Calculated properties

low-density a-InGaZnO4 (ρ = 4.75 g/cm³), O atom (bonded to 2 In and 1 Ga; 2.94 Å from the defect) at an O vacancy holding two H (charge +2; as one H on metal and a hydroxyl; the missing O was bonded to 1 In, 1 Ga and 1 Zn; nearest metals Ga at 1.8 Å, In at 2.1 Å, Zn at 2.6 Å, Ga at 3.1 Å and Zn at 3.8 Å); LAK on r2SCAN geometries (remark: such values missed their lab check; a learned potential made the glass); ¹⁷O NMR quadrupolar coupling parameter C_Q 4.97 MHz